First-principles data

With MACE-MPA-0 (machine-learned potential), we obtain for MgIn2HfO6 (magnesium indium hafnium oxide) [R3, No. 146] a K0 of 148 GPa.